Calculations on Rh interstitial in a-La2O3 (charge +1, Fermi level at mid-gap, mean over cells' lowest sites) with HSE06 on r2SCAN geometries (remark: not checked against measurements; a learned potential made the glass; the glass settled further in some cells) yield a solution energy referenced to the isolated Rh atom of -3.83 eV.
With r2SCAN+rVV10 on r2SCAN geometries, we obtain for Rh interstitial in a-Ga2O3 (charge +2, Fermi level at mid-gap, mean over cells' lowest sites) (remark: not checked against measurements; a learned potential made the glass) a formation energy in the Rh-rich limit (bulk Rh reference) of 0.30 eV and a solution energy referenced to the isolated Rh atom of -5.49 eV.
Calculations on In on Ti's site in Ti2CN (space group I41/amd) (an ordered alloy) with PBEsol on r2SCAN geometries (remark: not checked against measurements) yield a defect formation energy of dissolved In, chemical potentials fixed by bulk In and bulk Ti of 6.33 eV.
With DD-PBE0 on r2SCAN geometries, we obtain for an isolated W atom dissolved in bond-switching-generated amorphous SiO2 of standard density (charge +3, Fermi level at mid-gap, mean over cells' lowest sites) (remark: not checked against measurements; the glass is a bond-switching model) a solution energy referenced to the isolated W atom of 0.15 eV.
With r2SCAN, we obtain for Os on N's site in TiN (space group Fm-3m) (remark: not checked against measurements) a dissolution energy of Os with bulk Os and N2 as reference states of 9.65 eV.
With optB86b-vdW on r2SCAN geometries, we obtain for interstitial Sn (Sn_i) in HfC (space group Fm-3m, No. 225) (remark: not checked against measurements; it pushes an atom of C off its site) a Sn defect formation energy (reference: elemental bulk Sn) of 9.87 eV.
Calculations on interstitial B (B_i) in Nb4N3 (space group I4/mmm, No. 139) (most stable site, B next to 6 Nb, B taken from α-rhombohedral B) with r2SCAN+rVV10 on rescaled r2SCAN geometries (remark: not checked against measurements) yield a solution energy without ZPE correction of -0.75 eV.
With optB86b-vdW on r2SCAN geometries, we obtain for Nb on Ni's site in Ni2Al3 (space group P-3m1) (rich limits set by the pure elements or spontaneous vacancies, ignoring other compounds) (remark: not checked against measurements; may not be converged with the cell's size) a heat of solution of bulk niobium at the Ni-rich limit of 3.75 eV and a heat of solution of bulk niobium at the Al-rich limit of 2.20 eV.
With PBE0-D3(BJ) on r2SCAN+rVV10 geometries, we obtain for one H2O molecule in GeS2 in the amorphous state (at one cell's lowest site, centred 1.95 Å from the nearest atom of the undisturbed glass, closest contact O to Ge 1.94 Å) (remark: not checked against measurements; a learned potential made the glass; bonds of the glass change) a gas insertion energy E_ins (w.r.t. the free gas, negative for binding) of -0.81 eV.
Calculations on interstitial F in HfB2 (space group P6/mmm) (most stable site, F next to 3 Hf and 8 B, F taken from F2 gas) with PBEsol on rescaled r2SCAN geometries (remark: not checked against measurements) yield a solution energy without ZPE correction of 3.30 eV and a heat of solution with the ZPE correction calculated in r2SCAN of 3.36 eV.
With PBEsol on r2SCAN geometries, we obtain for vanadium at the Zr position in ZrN (space group Fm-3m, No. 225) (remark: not checked against measurements) a defect formation energy of dissolved V, chemical potentials fixed by bulk V and bulk Zr of 2.23 eV.
Calculations on Al on Si's site in RhSi (space group Pnma) (rich limits set by the pure elements or spontaneous vacancies, ignoring other compounds) with RPBE on r2SCAN geometries (remark: not checked against measurements) yield a heat of solution of bulk aluminum at the Rh-rich limit of -1.43 eV and a heat of solution of bulk aluminum at the Si-rich limit of 0.15 eV.
Calculations on an isolated Ag atom dissolved in a-SiO2 (OH:Si = 1:6) (charge +1, Fermi level at mid-gap, mean over cells' lowest sites) with DD-PBE0 on r2SCAN geometries (remark: not checked against measurements; the glass is a bond-switching model) yield a solution energy referenced to the isolated Ag atom of -1.96 eV.
With RPBE on r2SCAN geometries, we obtain for Zn on N's site in VN (space group P-6m2) (rich limits set by the pure elements or spontaneous vacancies, ignoring other compounds) (remark: not checked against measurements; a structure wasn't relaxed in its final electronic state) a heat of solution of bulk zinc at the V-rich limit of 6.53 eV and a heat of solution of bulk zinc at the N-rich limit of 8.47 eV.
With optB86b-vdW on r2SCAN geometries, we obtain for substitutional Na (Na_Re) in Re (space group P63/mmc, No. 194) (remark: not checked against measurements) a Na defect formation energy (reference: elemental bulk Na) of 4.02 eV.
Calculations on an extra Li atom in amorphous Ru37Ta37N26 (relaxed from the largest voids, mean over sites) with r2SCAN (remark: not checked against measurements; a learned potential made the glass) yield a formation energy in the Li-rich limit (bulk Li reference) of -0.23 eV.